Simulation summary

We ran r2SCAN+rVV10 on the AgGaSe3Zn (010) surface in No. 8 and found that its γ_surf is 0.43 J m⁻².